{"compound": "amorphous SiO2 with 4.1 OH per nm²", "system": "bis(ethylcyclopentadienyl)ruthenium adsorbed on a full inhibitor layer of bis(dimethylamino)dimethylsilane (bound by SiMe2(NMe2)2 + H* → SiC4H12N* + C2H7N; 2.1 per nm²), 1.45 nm² cell, gas at 10 Pa", "method": "transition-state theory on r²SCAN+rVV10", "remark": "not checked against measurements; one patch of a glass that a learned potential made; the slab has a lower form; with estimated vibrations", "log10 of the equilibrium fractional coverage by the intact molecule, ignoring reactions (250 °C)": -7.6}
{"compound": "amorphous Si3N4 film surface with NH2 and NH site densities of 4.3 and 4.3 nm⁻², respectively", "system": "dicarbonyl(cyclopentadienyl)(ethyl)ruthenium adsorbed, 1.16 nm² periodic slab, gas held at 10 Pa", "method": "transition-state theory on optB88-vdW//r²SCAN+rVV10", "remark": "not checked against measurements; one patch of a glass that a learned potential made; the slab has a lower form", "log10 of the equilibrium fractional coverage by the intact molecule, ignoring reactions (250 °C)": -5.6}
{"compound": "bare Ru(0001)", "system": "MoCl5 adsorbed on a full inhibitor layer of bis(dimethylamino)dimethylsilane (bound by SiMe2(NMe2)2 → SiC6H17N2* + ½ H2; 1.9 per nm²), 1.57 nm² cell, gas at 10 Pa", "method": "transition-state theory on rev-vdW-DF2//r²SCAN+rVV10", "remark": "not checked against measurements; the adsorbed precursor is ionized, so this holds only at about one per cell; with estimated vibrations", "log10 of the equilibrium fractional coverage by the intact molecule, ignoring reactions (400 °C)": -0.4}
{"compound": "amorphous Al2O3 surface with an OH density of 7.2 nm⁻²", "system": "MoF6 adsorbed on a full inhibitor layer of ethanol (bound by EtOH + OH* → C2H5O* + H2O; 5.4 per nm²), 1.11 nm² periodic slab, gas held at 10 Pa", "method": "transition-state theory on optB88-vdW//r²SCAN+rVV10", "remark": "not checked against measurements; one patch of a glass that a learned potential made; the adsorbed precursor has a lower state, perhaps behind a barrier; the slab has a lower form; with estimated vibrations", "log10 of the equilibrium fractional coverage by the intact molecule, ignoring reactions (400 °C)": -10.2}
{"compound": "bare (100) face of TiN", "system": "bis(cyclopentadienyl)ruthenium adsorbed on a full inhibitor layer of butylphosphonic acid (bound by BuPO3H2 → PC4H10O3* + ½ H2; 5.6 per nm²), less one molecule per cell,, 1.78 nm² periodic slab, gas held at 10 Pa", "method": "transition-state theory on optB88-vdW//r²SCAN+rVV10", "remark": "not checked against measurements; with estimated vibrations", "log10 of the equilibrium fractional coverage by the intact molecule, ignoring reactions (250 °C)": -5.1}
{"compound": "clean Mo(110) surface", "system": "H2O adsorbed on a full inhibitor layer of 3-hexyne (bound by hexyne → C6H9* + ½ H2; 3.3 per nm²), 1.54 nm² periodic slab, gas held at 10 Pa", "method": "transition-state theory on rev-vdW-DF2//r²SCAN+rVV10", "remark": "r2SCAN+rVV10 missed its lab check on layers' densities and losses", "log10 of the equilibrium fractional coverage by the intact molecule, ignoring reactions (250 °C)": -8.8}
{"compound": "clean W(110) surface", "system": "bis(ethylbenzene)molybdenum adsorbed on a full inhibitor layer of acetic acid (bound by AcOH → C2H3O2* + ½ H2; 7.4 per nm²), less one molecule per cell,, 1.48 nm² periodic slab, gas held at 10 Pa", "method": "transition-state theory on optB88-vdW//r²SCAN+rVV10", "remark": "not checked against measurements; with estimated vibrations", "log10 of the equilibrium fractional coverage by the intact molecule, ignoring reactions (250 °C)": -7.7}
{"compound": "amorphous HfO2 surface with an OH density of 6.7 nm⁻²", "system": "(cyclopentadienyl)tris(dimethylamido)hafnium adsorbed on a full inhibitor layer of HCOOH (bound by HCOOH + OH* → CHO2* + H2O; 6.7 per nm²), less one molecule per cell,, 1.19 nm² periodic slab, gas held at 10 Pa", "method": "transition-state theory on HSE06-D3(BJ)//r²SCAN+rVV10", "remark": "not checked against measurements; one patch of a glass that a learned potential made; with estimated vibrations", "log10 of the equilibrium fractional coverage by the intact molecule, ignoring reactions (250 °C)": -5.5}